Q: What does r²SCAN+rVV10 give for C4H12N2O13Si6 (C2/c)?
A: The nearest neighbours (N–H) is 1.04 Å, the nearest neighbours (H–C) is 1.09 Å, the nearest neighbours (H–O) is 1.50 Å and the nearest neighbours (Si–O) is 1.58 Å.